Calculated properties

amorphous form of InGaZnO4, O atom (of a hydroxyl; neighbours Ga at 1.93 Å (which has 3 O), In at 2.62 Å (6 O); H at 0.992 Å; 0.99 Å from the defect) at interstitial H (charge -1; as a hydroxyl; nearest metals Ga at 2.2 Å, Zn at 2.3 Å, Ga at 2.7 Å, Ga at 2.7 Å and In at 3.0 Å)
functional: LAK on r²SCAN geometries
remark: such values missed their lab check; a learned potential made the glass; metals trap two of the electrons, and in HSE06 such forms are almost never as stable as charge +1
¹⁷O C_Q: 5.58 MHz
electric field gradient asymmetry parameter: 0.69